First-principles data

With r2SCAN+rVV10, we obtain for a single Co adatom on the Cu_0.75Bi_0.25 top layer of Cu(111) (remark: the added element's arrangement is assumed) a nearest-neighbor Cu distance at the saddle point of the minimum-barrier hop of 2.24 Å, a zTS − z_top(clean) for the lowest-barrier hop of 0.92 Å, a Bader charge at the saddle point for the most favorable hop of 0.23 e and an absolute value of the Hirshfeld-projected spin moment on the adatom, easiest-hop TS of 2.04 Bohr magnetons.